Simulation summary

[rev-vdW-DF2] bare SnO₂(110) in the rutile structure, ordered monolayer of the alcohol C10H5F17O (R-OH → RO* + H*, R = 1H,1H,2H,2H-perfluorodecyl, H* on a surface anion), areal density 3.11 nm⁻², 2-molecule supercell (remark: this kind of calculation missed its lab check; sensitive to the slab's thickness; such tilts were far too large): mean tilt of the tails from the surface normal = 42 degrees